{"compound": "aqueous-phase silicon–carbon bond oxidation of Si(OSiH3)(OH)2-CH3 (a model cluster for a low-dielectric-constant organosilicate) with H2O2 as the oxidant", "system": "3 additional explicit water molecules, 1 M etchant, stepwise oxidation", "method": "ωB97M-V/C-PCM//B3LYP-D4", "remark": "this method missed its lab check; the change with temperature is unreliable; probably too high, as this functional overestimates saddles with a long O-O bond", "lg(k/s⁻¹) per bond from Eyring theory at 80 °C and c(etchant) = 1 mol/L": -14.3}